[r2SCAN+rVV10] Sc₂MoMn (space group P4mm), (110) surface, 6.4 Å slab: electronic density of states near the Fermi level (within about 0.2 eV) = 0.898 states/eV per atom
[DFT-PBEsol] PtNi2Si4 (space group R-3m): electronic density of states near the Fermi level (within about 0.2 eV) = 0.272 states/eV per atom, polycrystalline shear modulus in the Voigt-Reuss-Hill approximation = 69.24 GPa, Young's modulus (Voigt–Reuss–Hill average) = 184.1 GPa, second-order elastic constant C11 = 255.1 GPa, second-order elastic constant C12 = 176.3 GPa, second-order elastic constant C13 = 93.09 GPa
[DFT-PBEsol] Rh₂Co₄Pt (space group R3m), (112̄0) surface, 6.5 Å slab: electronic density of states near the Fermi level (within about 0.2 eV) = 1.319 states/eV per atom, DOS spin polarization near E_F = -31.47 %, maximum site-projected spin moment = 1.977 Bohr magnetons
[DFT-r2SCAN] Zr₂RuZn (space group P4/mmm): electronic density of states near the Fermi level (within about 0.2 eV) = 0.399 states/eV per atom
[DFT-PBEsol] CoPt₂Ni₄ (space group R3m), (112̄0) surface, 3.9 Å slab: electronic density of states near the Fermi level (within about 0.2 eV) = 1.638 states/eV per atom, DOS spin polarization near E_F = -70.45 %, maximum site-projected spin moment = 2.033 Bohr magnetons
[DFT-PBEsol] Cu₈Si (space group I4/mmm), (100) surface, 3.8 Å slab: electronic density of states near the Fermi level (within about 0.2 eV) = 0.420 states/eV per atom
[HSE03] Sc4PdAg3 (space group P4/mmm), (110) surface, 7.1 Å film: electronic density of states near the Fermi level (within about 0.2 eV) = 0.819 states/eV per atom
[r2SCAN+SOC] Cu₃Sn (space group P6₃/mmc): electronic density of states near the Fermi level (within about 0.2 eV) = 0.250 states/eV per atom
[vdW-DF-cx] CoNi₂Cu₂ (space group P3̄m1), (101̄0) surface, 8.6 Å slab: electronic density of states near the Fermi level (within about 0.2 eV) = 0.976 states/eV per atom, DOS spin polarization near E_F = -64.81 %, maximum site-projected spin moment = 1.793 Bohr magnetons
[DFT-PBEsol] CrNi₅ (space group P4/mmm), (110) surface, 5.2 Å slab (remark: doubtful): electronic density of states near the Fermi level (within about 0.2 eV) = 1.688 states/eV per atom, DOS spin polarization near E_F = -37.50 %, maximum site-projected spin moment = 2.295 Bohr magnetons
[DFT-r2SCAN] ZrTe₂ (zirconium(IV) telluride) (space group C2/m), (010) surface, 7.7 Å slab: electronic density of states near the Fermi level (within about 0.2 eV) = 0.556 states/eV per atom
[MS-B86bl] Hf₆PtP₂ (space group P6̄2m), (101̄0) surface, 6.3 Å slab: electronic density of states near the Fermi level (within about 0.2 eV) = 0.995 states/eV per atom
[DFT (LDA)] CuGaGe (space group F4̄3m), (110) surface, 8.2 Å slab: electronic density of states near the Fermi level (within about 0.2 eV) = 0.298 states/eV per atom
[HISS] Ti₃TaW₄ (space group Cmm2), (010) surface, 9.0 Å slab: electronic density of states near the Fermi level (within about 0.2 eV) = 0.878 states/eV per atom
[DFT-r2SCAN] La8AuZn2 (space group C2/m), (010) surface, 7.8 Å film: electronic density of states near the Fermi level (within about 0.2 eV) = 1.218 states/eV per atom
[mBEEF] ThCr2Si2-type SrCo₂Si₂, (100) surface, 7.8 Å slab: electronic density of states near the Fermi level (within about 0.2 eV) = 0.466 states/eV per atom
[DFT-HSE06] Ba₃LaO₄ (space group C2/m), (010) surface, 5.7 Å slab: electronic density of states near the Fermi level (within about 0.2 eV) = 0.234 states/eV per atom
[DFT-HSE06] NiSeS (space group P213), (001) surface, 11.3 Å film: electronic density of states near the Fermi level (within about 0.2 eV) = 0.316 states/eV per atom
[DFT-PBEsol] Ba2Pt, (11-20) film, about 9 Å thick: electronic density of states near the Fermi level (within about 0.2 eV) = 0.619 states/eV per atom
[DFT-r2SCAN] Mg₂YPd (space group Cmcm), (001) surface, 8.2 Å slab: electronic density of states near the Fermi level (within about 0.2 eV) = 0.610 states/eV per atom
[TM] NbRh (space group P4/mmm): electronic density of states near the Fermi level (within about 0.2 eV) = 0.827 states/eV per atom, mean carrier speed at the Fermi energy = 6.062 10⁵ m/s
[HSE12s] SrMg₄Ag₂ (space group P4₂/mnm), (001) surface, 4.6 Å slab (remark: doubtful): electronic density of states near the Fermi level (within about 0.2 eV) = 0.403 states/eV per atom
[vdW-DF2] La₃Pd₂Ag (space group R3̄c), (112̄0) surface, 3.8 Å slab (remark: doubtful: the cell's symmetry or starting geometry may have kept it from a lower structure): electronic density of states near the Fermi level (within about 0.2 eV) = 1.040 states/eV per atom
[rev-vdW-DF2] YGeS (space group I4/mmm), (100) surface, 3.7 Å slab: electronic density of states near the Fermi level (within about 0.2 eV) = 0.719 states/eV per atom
[HSE06+D3(BJ)] PdNb₂S₄Se₂ (space group C2/m): electronic density of states near the Fermi level (within about 0.2 eV) = 0.143 states/eV per atom
[DFT-PBEsol] Hf₂Mn₃Fe (space group P6₃/mmc), (101̄0) surface, 4.2 Å slab: electronic density of states near the Fermi level (within about 0.2 eV) = 1.177 states/eV per atom, DOS spin polarization near E_F = 10.85 %, maximum site-projected spin moment = 3.099 Bohr magnetons
[DFT-HSE06] Nb₂Co₃Ag (space group Ama2), (010) surface, 12.4 Å slab: electronic density of states near the Fermi level (within about 0.2 eV) = 0.682 states/eV per atom
[BEEF-vdW] Ba₃Al₂Ge₂ (space group Immm): electronic density of states near the Fermi level (within about 0.2 eV) = 0.440 states/eV per atom
[HISS+SOC] Ru₂RhAl₃ (space group P4/mmm), (110) surface, 4.2 Å slab: electronic density of states near the Fermi level (within about 0.2 eV) = 0.406 states/eV per atom
[optB88-vdW] RhAuGa₃ (space group C2/m), (110) surface, 8.7 Å slab: electronic density of states near the Fermi level (within about 0.2 eV) = 0.363 states/eV per atom
[DFT-PBEsol] RuCoGaGe (space group F4̄3m), (110) surface, 10.4 Å slab: electronic density of states near the Fermi level (within about 0.2 eV) = 0.501 states/eV per atom
[MGGAC] Ra2AuO3 (space group Immm), (001) surface, 20.1 Å film: electronic density of states near the Fermi level (within about 0.2 eV) = 0.073 states/eV per atom